HISS run on As vacancy near the interface of Al2O3 on an As-terminated GaAs(001) surface, depth 0.7 Å into GaAs from interface 1 (top As-terminated GaAs(001)/Al2O3 interface), bonded to 2 Al and 2 Ga (remark: one site in one model; includes a wider rearrangement of the stack; the defect moves or rebonds away from this site; the same calculation in HSE06 missed its lab check) finished: effective correlation energy U_eff at charge state 0 = 0.33 eV
TASK run on N on Si's site near the interface of pseudomorphic Si0.75Ge0.25 on Si(001), 0.3 Å on the Si side of interface 1, site bonded to 4 Si atoms (remark: one site in one model; the same calculation in HSE06 missed its lab check) finished: effective correlation energy U_eff at charge state 0 = 0.66 eV
HISS run on V_Si near the interface of SiO2 on the 4H polytype of SiC, (11-20) face, 0.7 Å from interface 1 inside the 4H-SiC, coordinated by 3 C and 1 O (remark: one site in one model; not converged with the cell's size; the same calculation in HSE06 missed its lab check) finished: effective correlation energy U_eff at charge state -3 = 1.29 eV
DFT-r2SCAN run on near-interface H interstitial at Al2O3 on In0.5Ga0.5As(110), 0.2 Å into the amorphous Al2O3 from interface 2, the lower (110) face of In0.5Ga0.5As against Al2O3, bonded to 1 As at charge +1, bonded to 1 Al + 1 Ga at charge -1 (remark: one site in one model; includes a wider rearrangement of the stack; the H stays a proton, with its electrons on the stack's own atoms; the same calculation in HSE06 missed its lab check) finished: effective correlation energy U_eff at charge state 0 = -1.19 eV
DFT-r2SCAN run on vacancy on the Ga site near the interface of Al2SiO5 and GaN (0001), 4.1 Å into GaN from interface 2, N-face GaN (000-1) / Al2SiO5, 4-fold N coordination (remark: one site in one model; the defect moves or rebonds away from this site; not converged with the cell's size; the same calculation in HSE06 missed its lab check) finished: effective correlation energy U_eff at charge state +2 = -0.22 eV, effective correlation energy U_eff at charge state +1 = 0.29 eV
TASK run on interstitial oxygen near the interface between amorphous HfO2 and the underlying amorphous SiO2, in a-HfO2, 2.1 Å from interface 2, bonded to 1 Hf + 1 Si for q = 0 and 2 Hf + 1 Si for q = -2 (remark: one site in one model; the defect moves or rebonds away from this site; its depth differs with its charge; the same calculation in HSE06 missed its lab check) finished: effective correlation energy U_eff at charge state -1 = -0.59 eV
DFT-HSE06 run on H interstitial near the Ge(001) interface with Al2O3, 0.9 Å into the amorphous Al2O3 from interface 1, the upper (001) face of Ge against Al2O3, bonded to 1 O at charge +1, bonded to 1 O at charge -1 (remark: one site in one model; includes a wider rearrangement of the stack; the H stays a proton, with its electrons on the stack's own atoms; this method missed its lab check) finished: effective correlation energy U_eff at charge state 0 = -0.61 eV
DFT-HSE06 run on gallium vacancy in the vicinity of the interface between a pseudomorphic Al0.5Ga0.5N layer and GaN(0001), 4.2 Å into GaN from interface 2, N-face GaN (000-1) / Al0.5Ga0.5N, 4-fold N coordination (remark: one site in one model; this method missed its lab check) finished: effective correlation energy U_eff at charge state -1 = 0.43 eV, effective correlation energy U_eff at charge state -2 = 0.42 eV
HSE06+D3(BJ) run on an O vacancy near the interface of amorphous HfO2 on monolayer WS2, 4.3 Å into the amorphous HfO2 from interface 2, at a site bonded to 4 Hf (remark: one site in one model; includes a wider rearrangement of the stack; not converged with the cell's size; a lower structure may be missing; this method missed its lab check) finished: effective correlation energy U_eff at charge state +1 = -0.44 eV
HISS run on interstitial O near the interface of amorphous ZrO2 on amorphous Al2O3, 5.3 Å into the amorphous ZrO2 from interface 1, bonded to 3 Zr at charge +2, bonded to 3 Zr at charge -2 (remark: one site in one model; its depth differs with its charge; the same calculation in HSE06 missed its lab check) finished: effective correlation energy U_eff at charge state 0 = 2.45 eV
DFT-r2SCAN run on an O vacancy near the interface of amorphous Al2O3 on bixbyite In2O3(001), 0.0 Å into the amorphous Al2O3 from interface 2, at a site bonded to 2 Al + 2 In (remark: one site in one model; the defect moves or rebonds away from this site; a nearby site is lower; a lower state of another sort isn't counted; includes a wider rearrangement of the stack; not converged with the cell's size; a lower structure may be missing; the same calculation in HSE06 missed its lab check) finished: effective correlation energy U_eff at charge state +1 = -0.68 eV
TASK run on vacancy on the Ga site near the interface of SiO2 and GaN (1-100), distance from interface 2 into GaN = 4.3 Å, 4 bonds to N (remark: one site in one model; the defect moves or rebonds away from this site; not converged with the cell's size; the same calculation in HSE06 missed its lab check) finished: effective correlation energy U_eff at charge state +3 = 1.34 eV, effective correlation energy U_eff at charge state +2 = -0.33 eV, effective correlation energy U_eff at charge state +1 = -0.22 eV
DFT-HSE06 run on V_Si near the Al2O3/Si(001) interface, 0.4 Å into the Si from interface 2, the lower (001) face of Si against Al2O3, at a site bonded to 2 O + 2 Si (remark: one site in one model; includes a wider rearrangement of the stack; the carrier is trapped on other atoms nearby; its rebonding leaves an atom further out short of a bond; not converged with the cell's size; this method missed its lab check) finished: effective correlation energy U_eff at charge state +1 = 0.12 eV, effective correlation energy U_eff at charge state 0 = 0.81 eV
TASK run on O-vacancy defect near the interface of an amorphous HfO2 film on amorphous Al2O3, 3-coordinated site (all Al) in amorphous Al2O3, 3.0 Å away from interface 1 (remark: one site in one model; not converged with the cell's size; a lower structure may be missing; the same calculation in HSE06 missed its lab check) finished: effective correlation energy U_eff at charge state +1 = -0.92 eV
HISS run on a P vacancy near the interface of pseudomorphic In0.5Ga0.5P on GaAs(001), 0.7 Å into the In0.5Ga0.5P from interface 1, at a site bonded to 3 Ga + 1 In (remark: one site in one model; includes a wider rearrangement of the stack; not converged with the cell's size; the same calculation in HSE06 missed its lab check) finished: effective correlation energy U_eff at charge state -2 = -0.09 eV
DFT-r2SCAN run on interstitial H near the interface of HfO2 on GaN(0001), 1.2 Å into the GaN from interface 1, the Ga face, (0001), of GaN against HfO2, bonded to 1 N at charge +1, bonded to 1 Ga + 1 Hf at charge -1 (remark: one site in one model; includes a wider rearrangement of the stack; the H stays a proton, with its electrons on the stack's own atoms; its depth differs with its charge; the same calculation in HSE06 missed its lab check) finished: effective correlation energy U_eff at charge state 0 = -1.75 eV
DD-PBE0 run on O_i defect in amorphous In-Zn oxide, cation ratio In:Zn = 1:3, at a site where it rests at charge 0 as a peroxide ion, with O bonded to Zn at 2.01 Å, Zn at 2.09 Å, In at 2.21 Å, and O bonded to Zn at 1.97 Å, In at 2.15 Å (remark: a learned potential made the glass; not checked against measurements, and a related check on crystals missed; a single hole may be bound too weakly; one site in one model) finished: effective correlation energy U_eff = -1.05 eV
DFT-HSE06 run on N-vacancy defect near the interface of an amorphous Al2O3 film on amorphous Si3N4, 2-coordinated site (all Si) in amorphous Si3N4, 4.1 Å away from interface 2 (remark: one site in one model; its rebonding leaves an atom further out short of a bond; not converged with the cell's size; this method missed its lab check) finished: effective correlation energy U_eff at charge state +2 = -0.55 eV
TASK run on vacancy on the Si site near the interface of the HfO2/SiO2 layers on Si(110), 0.8 Å into the Si from interface 1, the upper (110) face of Si against SiO2, at a site bonded to 1 O + 3 Si (remark: one site in one model; includes a wider rearrangement of the stack; the same calculation in HSE06 missed its lab check) finished: effective correlation energy U_eff at charge state +1 = -0.73 eV
HISS run on nitrogen on the oxygen site near the interface of a-HfO2 on a-InGaZn4O7, z = 2.8 Å into a-HfO2 (z = 0 at interface 2), bonding neighbors: 3 Hf, 1 Zn (remark: one site in one model; includes a wider rearrangement of the stack; not converged with the cell's size; the same calculation in HSE06 missed its lab check) finished: effective correlation energy U_eff at charge state +4 = 0.64 eV, effective correlation energy U_eff at charge state +3 = -0.99 eV, effective correlation energy U_eff at charge state +2 = 0.70 eV, effective correlation energy U_eff at charge state +1 = 0.39 eV, effective correlation energy U_eff at charge state 0 = -0.73 eV
TASK run on interstitial O near the interface of amorphous Al2O3 on amorphous InGaZn4O7, 4.4 Å into the amorphous Al2O3 from interface 1, bonded to 3 Al at charge +2, bonded to 4 Al at charge -2 (remark: one site in one model; the defect moves or rebonds away from this site; its depth differs with its charge; the same calculation in HSE06 missed its lab check) finished: effective correlation energy U_eff at charge state 0 = 0.96 eV
DFT-HSE06 run on an Al vacancy near the interface of Si3N4 on the polar faces of Al0.25Ga0.75N, 5.8 Å into the Al0.25Ga0.75N from interface 1, the metal face, (0001), of Al0.25Ga0.75N against Si3N4, at a site bonded to 4 N (remark: one site in one model; the defect moves or rebonds away from this site; a broken-symmetry spin state; this method missed its lab check) finished: effective correlation energy U_eff at charge state +2 = -0.45 eV, effective correlation energy U_eff at charge state +1 = 0.04 eV
DFT-HSE06 run on Al vacancy near the SiO2/polar-Al0.25Ga0.75N interfaces, at 5.8 Å into Al0.25Ga0.75N off interface 1, the Al0.25Ga0.75N (0001) metal-polar face bordering SiO2, with bonds to 4 N (remark: one site in one model; the defect moves or rebonds away from this site; not converged with the cell's size; an unsure charge correction; a broken-symmetry spin state; this method missed its lab check) finished: effective correlation energy U_eff at charge state +2 = 0.11 eV
HISS run on interstitial O near the interface of amorphous Al2O3 on amorphous In3GaZn2O8, 2.7 Å into the amorphous In3GaZn2O8 from interface 1, bonded to 1 In + 1 O + 1 Zn at charge +1, bonded to 2 Ga + 1 In at charge -2 (remark: one site in one model; the defect moves or rebonds away from this site; not converged with the cell's size; its depth differs with its charge; the same calculation in HSE06 missed its lab check) finished: effective correlation energy U_eff at charge state 0 = 1.21 eV